DFT (PBE) gives the (10-10) surface of sudburyite (PdSb) in P63/mmc (10.7 Å film) an average nearest-neighbor distance ⟨d_NN⟩ of 2.720 Å, a film thickness (nucleus to nucleus) of 9.135 Å and a smallest interatomic separation of 2.707 Å.
BLYP predicts that the (100) surface of CuGaO2 in Pna21 (5.3 Å film) (remark: doubtful: it includes the strain energy of another functional's geometry) has a surface formation energy of 0.6 J m⁻².
DFT (PBEsol) gives Li3Fe3TeO8 in R-3m a cell length a of 6.042 Å and a length of lattice vector c of 14.66 Å.
DFT (r2SCAN) gives Ti2CO6 in C222 (remark: doubtful: the cell and its end members may not have kept one structure) a formation energy referenced to the P6222 phases of TiO2 and CO2 of -110.0 meV/atom.
DFT-LDA gives ZrTiVN3 in P3m1 an average DOS within approximately ±0.4 eV of the Fermi level of 0.541 states/eV per atom.
DFT-LDA predicts that rutile HfO2(001) surface (8.1 Å film) has a conduction band minimum below the vacuum level of 2.4 eV. As measured, HfO2 (phase not stated) has an electron affinity of 2.5 eV.
DFT-LDA predicts that a (111) film of Ni (about 10 Å thick) has an average DOS within approximately ±0.2 eV of the Fermi level of 1.891 states/eV per atom, a spin polarisation near the Fermi level of -80.49 % and a maximum local spin moment of 0.660 μ_B.
rSCAN gives the (110) surface of zinc-blende HgSe in F-43m (6.5 Å film) a computed direct gap E_g,dir of 0.952 eV. In the lab, bulk HgSe (F-43m) shows a band gap of 0.0 eV (zero-gap material).